Simulation summary

A Si dangling bond (backed by three Si, a model of the Pb1 centre) near the interface of Si4O5N2/Si(001) interface (1.0 Å into the Si from interface 2, total charge 0, reaction: Si• + H2 → Si-H + H) was studied in r2SCAN meta-GGA (remark: one path at one site in one model; the released atom ends up bonded, not free; the same calculation in HSE06 missed its lab check), where its ETS − EIS equals 0.94 eV, its reverse reaction barrier equals 0.50 eV and its ΔE_rxn equals 0.44 eV.
an As dangling bond (backed by two Ga and one Al) near the interface of Al2O3 on As-terminated GaAs(001) (1.0 Å into the GaAs from interface 2, the lower As-terminated (001) face of GaAs against Al2O3, total charge 0, reaction: among the atoms of As• + HF, a step that breaks As-H and Al-F and forms As-H and Al-F) was studied in r2SCAN meta-GGA (remark: one path at one site in one model; a more direct path may be much lower; an end point may not be fully relaxed; more than one step, with one saddle converged; not checked against measurements), where its ETS − EIS equals 1.94 eV and its reverse reaction barrier equals 0.82 eV.
an interfacial Si dangling bond (O₂Si back-bonds) at the Si(110)/SiO2 interface (1.4 Å into the amorphous SiO2 from interface 1, total charge 0, reaction: Si• + HCl → Si-Cl + H) was studied in r2SCAN+rVV10 (remark: one path at one site in one model; not checked against measurements), where its ETS − EIS equals 0.60 eV, its reverse reaction barrier equals 0.63 eV and its ΔE_rxn equals -0.03 eV.
a Si dangling bond back-bonded to three C atoms near the interface of SiO2 on the polar (0001) and (000-1) faces of 4H-SiC (0.8 Å into the 4H-SiC from interface 1, the Si face, (0001), of 4H-SiC against SiO2, total charge 0, reaction: Si• + H2O → Si-OH + H) was studied in HSE06 hybrid DFT (remark: one path at one site in one model; the released atom ends up bonded, not free; not checked against measurements), where its ETS − EIS equals 1.23 eV, its reverse reaction barrier equals 2.65 eV and its ΔE_rxn equals -1.42 eV.
A Si dangling bond (backed by two Si and one Ge, a model of the Pb1 centre) near the interface of SiO2 on Si0.75Ge0.25(001) strained to Si (1.0 Å into the Si0.75Ge0.25 from interface 1, total charge 0, reaction: Si• + HCl → Si-Cl + H) was studied in HISS (remark: one path at one site in one model; a route with other bond changes is lower; not checked against measurements), where its ETS − EIS equals 1.74 eV and its reverse reaction barrier equals 0.51 eV.
Within HISS, near-interfacial V_O in an amorphous HfO2/In3GaZn2O8 bilayer, both layers amorphous (1.2 Å into the amorphous HfO2 from interface 2, total charge +2, reaction: H in the O vacancy + H on a nearby anion → the vacancy + H2) (remark: one path at one site in one model; an end point may not be fully relaxed; may include a change elsewhere in the stack; the reactants have a lower arrangement; not checked against measurements) is found to have an ETS − EIS of 0.78 eV and a ΔE_rxn of 0.51 eV.
Within HSE06 hybrid DFT, near-interfacial V_O in an amorphous SiO2/InGaZnO4 bilayer, both layers amorphous (6.3 Å into the amorphous InGaZnO4 from interface 2, total charge +1, reaction: H in the O vacancy → the vacancy + H on a nearby anion) (remark: one path at one site in one model; not checked against measurements) is found to have an ETS − EIS of 1.41 eV, a reverse reaction barrier of 0.88 eV and a ΔE_rxn of 0.54 eV.
an N dangling bond (backed by three Ga) near the interface of Al2O3 on GaN(0001) (1.1 Å into the GaN from interface 2, the N face, (000-1), of GaN against Al2O3, total charge 0, reaction: N-H → bare N + H on a nearby anion) was studied in RPBE (remark: one path at one site in one model; no saddle lies above both ends; not checked against measurements), where its ETS − EIS equals 2.01 eV.
Within HISS, a Si dangling bond with two Ge back bonds and one Si back bond near the interface between a HfO2/SiO2 stack and Si0.75Ge0.25(001) strained to the Si lattice constant (0.6 Å into the Si0.75Ge0.25 from interface 4, the lower (001) face of Si0.75Ge0.25 against SiO2, total charge 0, reaction: Si• + HF → Si-F + H) (remark: one path at one site in one model; a route with other bond changes is lower; the released atom ends up bonded, not free; not checked against measurements) is found to have an ETS − EIS of 1.86 eV and a reverse reaction barrier of 1.82 eV.
Within HISS, a regular O atom near the interface of amorphous Al2O3 on β-Ga2O3(-201) (1.4 Å into the amorphous Al2O3 from interface 1, total charge +1, reaction: O-H → H on another O, sought towards the channel's middle) (remark: one path at one site in one model; not checked against measurements) is found to have an ETS − EIS of 0.41 eV, a reverse reaction barrier of 0.67 eV and a ΔE_rxn of -0.26 eV.
Within HSE06 hybrid DFT, near-interfacial V_O in an amorphous Al2O3/In3GaZn2O8 bilayer, both layers amorphous (1.3 Å into the amorphous In3GaZn2O8 from interface 1, total charge +1, reaction: H in the O vacancy → the vacancy + H on a nearby anion) (remark: one path at one site in one model; not checked against measurements) is found to have an ETS − EIS of 1.38 eV, a reverse reaction barrier of 1.00 eV and a ΔE_rxn of 0.38 eV.
Within HISS, an In dangling bond (backed by two P and one O) near the interface of HfO2 on In-terminated InP(001) (0.9 Å into the InP from interface 2, the lower cation-terminated (001) face of InP against HfO2, total charge +1, reaction: In-H + H in a bond of the channel → bare In + H2) (remark: one path at one site in one model; the bonds that change differ from those named; the reactants have a lower arrangement; not checked against measurements) is found to have an ETS − EIS of 0.56 eV.
an O vacancy near the interface of La-doped HfO2/SiO2 on Si(001) (0.2 Å into the amorphous HfO2 from interface 2, the first interface of SiO2 with HfO2, total charge +1, reaction: H in the O vacancy → the vacancy + H on a nearby anion) was studied in r2SCAN meta-GGA (remark: one path at one site in one model; not checked against measurements), where its ETS − EIS equals 1.81 eV, its reverse reaction barrier equals 0.06 eV and its ΔE_rxn equals 1.75 eV.
Within HSE06 hybrid DFT, near-interfacial V_O in an amorphous ZrO2/Al2O3 bilayer, both layers amorphous (1.8 Å into the amorphous ZrO2 from interface 1, total charge +1, reaction: H in the O vacancy → the vacancy + H on a nearby anion) (remark: one path at one site in one model; an end point may not be fully relaxed; the path dips below its start; not checked against measurements) is found to have an ETS − EIS of 3.15 eV.
a threefold-coordinated N with a dangling bond (bonded to two Si and one Ga) near Si3N4/GaN interfaces on polar GaN faces (1.3 Å into the amorphous Si3N4 from interface 1, the Ga face, (0001), of GaN against Si3N4, total charge 0, reaction: N-H + H′2 → N-H′ + HH′) was studied in r2SCAN meta-GGA (remark: one path at one site in one model; an end point may not be fully relaxed; more than one step, with one saddle converged; not checked against measurements), where its ETS − EIS equals 1.16 eV.
Si dangling bond back-bonded to two Si and one O near the HfO2/Si(001) interface (0.4 Å into the Si from interface 1, the upper (001) face of Si against HfO2, total charge +1, reaction: among the atoms of Si-H + H in a bond of the channel, a step that breaks Si-H, Si-O and Si-H and forms Si-Si, Si-H, O-H and Hf-O) was studied in HISS (remark: one path at one site in one model; a more direct path may be much lower; not checked against measurements), where its ETS − EIS equals 3.17 eV and its reverse reaction barrier equals 2.27 eV.